{"compound": "bare (111)-oriented aluminum surface", "system": "surface Al atom (bonded to 9 Al, and to O of the adsorbate; 0.2 Å above the adsorbate-free surface's top heavy atom) beside the adsorbed product of the step AlMe2(OiPr) → AlMe(OiPr)* + Me*, coverage 0.91 per nm²", "method": "r²SCAN+rVV10", "remark": "the product may have lower forms", "minimum Al–Al bond length [Å]": 2.78, "longest Al–Al bond length [Å]": 3.00, "interatomic distance of the Al-O bond (substrate to adsorbate) [Å]": 1.89}